Calculated properties

formula & space group & system & theory & volume [Å³ per atom] \\
\hline
Cd2SnSe2Te & P3m1, trigonal & pressure: 6 GPa & PET-OMat-S (machine-learned potential) & 24.2 \\